Computed values

WCrSe6 (P4/mmm, No. 123); PBEsol; volume 28.0 Å³ per atom
cubic SrVO3 (Pm-3m, No. 221); PBEsol; density of states within about 0.2 eV of the Fermi level 0.311 states/eV per atom; largest spin moment on one atom 0.000 μB
lithium auride (Pm-3m, No. 221), constrained to the LiHg lattice; PBE (remark: doubtful); mean Fermi velocity 10.86 10⁵ m/s
In2ScAlO4 (P-3m1, No. 164); revPBE; volume 13.8 Å³ per atom
MgAl2ZrO6 (P4/mmm, No. 123); PBEsol; density 4.625 g/cm³; mean distance to the nearest neighbour 1.954 Å; lattice constant a 3.604 Å; lattice constant c 7.337 Å; mean distance from the Mg site to its 12 nearest neighbours 2.660 Å
YAlIn2N4 (Pmm2, No. 25); PBE (remark: doubtful: the gap is so narrow that the bands may be inverted); hole mass (harmonic mean over directions) 0.513 m_e
LiAuSn2 (P-3m1), -1.5% uniaxial strain along [0001]; PBEsol; volume 21.7 Å³ per atom
PrBi2O4I (P4/mmm, No. 123); PBEsol; formation energy -1.95 eV per atom
MnFe2Pd4Pt5 (Pmm2, No. 25), uniaxial [010] strain of +1%; r2SCAN; density of states within about 0.4 eV of the Fermi level 0.660 states/eV per atom; spin polarisation near the Fermi level -19.79 %; largest spin moment on one atom 4.024 μB
Ge5SSe2Te2 (Cm, No. 8), -4.5% (001) biaxial strain, out-of-plane dimension fixed; PBEsol; mean distance to the nearest neighbour 2.666 Å; shortest distance from Ge to its first shell of neighbours 2.557 Å; longest distance from Ge to its first shell of neighbours 2.915 Å
PtPd3Ge4 (Pm, No. 6), constrained to the PtNi3Ge4 lattice; RPBE; computed band gap 0.00 eV
MoPbS4 (Cmmm, No. 65); PBEsol; formation energy -0.19 eV per atom
LiBiTeO6 (Imma, No. 74), (001)-plane biaxial strain: +0.5%; PBEsol (remark: doubtful: the gap is so narrow that the bands may be inverted); hole mass (harmonic mean over directions) 2.583 m_e
NbW3S2Se6 (P3m1, No. 156), (0001)-plane biaxial strain: +1.2%; r2SCAN+rVV10; density of states within about 0.4 eV of the Fermi level 0.212 states/eV per atom
Ga2AlBAs4 (P3m1), -4.5% uniaxial strain along [1-100], other dimensions held; r2SCAN+D3(BJ); energy relative to the unstrained cell 21.10 meV/atom; uniaxial stress, positive in tension -7.658 GPa
TmNi2BSi (Cmcm, No. 63); PBE; volume 13.5 Å³ per atom
MgZnO2 (P4/mmm), -2.4% uniaxial strain along [110], other dimensions held; PBE; energy relative to the unstrained cell 5.099 meV/atom; uniaxial stress, positive in tension -6.803 GPa
BaSnZr2O6 (Pmm2, No. 25), +1% (001) biaxial strain, out-of-plane dimension fixed; PBE0@PBE; computed band gap 4.80 eV
SnGe2SiO8 (C2/m), -0.5% biaxial strain in the (001) plane; r2SCAN; computed smallest direct gap 2.778 eV
Ga3AlB2N6 (Cm, No. 8); r2SCAN; volume 13.0 Å³ per atom
4H-carborundum, (0001)-plane biaxial strain: +1.2%; Tersoff (force field); energy relative to the unstrained cell 5.381 meV/atom; mean in-plane stress, positive in tension 6.960 GPa
Cs2FeF4 (I4/mmm, No. 139); PBE+U; largest spin moment on one atom 3.770 μB
Sc2TaNbO8 (C2, No. 5); LAK; computed smallest direct gap 4.230 eV
ZnReS4 (P2/m, No. 10); r2SCAN (remark: doubtful: it includes the strain energy of another functional's geometry); formation energy -0.33 eV per atom
Li2CoRhO4 (C2/m, No. 12), (100)-plane biaxial strain: -1.5%; PBE; lattice constant a 9.634 Å; lattice constant b 2.900 Å; lattice constant c 5.089 Å; density 5.685 g/cm³; mean distance to the nearest neighbour 1.988 Å; shortest distance from Li to its first shell of neighbours 2.079 Å
MoPtSe2Te2, sheet; PBEsol; density of states within about 0.2 eV of the Fermi level 0.650 states/eV per atom
TiMo3Se8 (P-6m2, No. 187); rVV10; formation energy -0.67 eV per atom
Sc2InAl2N5 (R-3m, No. 166), +2% axial strain along [0001] at fixed cross-section; PBEsol; computed smallest direct gap 2.120 eV
Ti4Ru5Ni (P4/mmm); PBEsol; density 9.129 g/cm³; mean distance to the nearest neighbour 2.594 Å; lattice constant a 3.053 Å; lattice constant c 14.74 Å; mean distance from the Ru site to its 14 nearest neighbours 2.788 Å
GeSnO4 (Cmmm); GW (G0W0@LDA); computed band gap 2.86 eV
CoPdNi2 (R3m, No. 160); PBE; net magnetic moment 0.83 μB per atom
Mg2PBr (R3m, No. 160); LDA; formation energy -0.85 eV per atom